DFT results

formula; symmetry; theory; computed widest band gap in the vicinity of the Fermi level [eV]; computed electronic gap between occupied and empty levels [eV]
Cd2SeTe; R3m; PBE0@PBE; 1.725; 1.725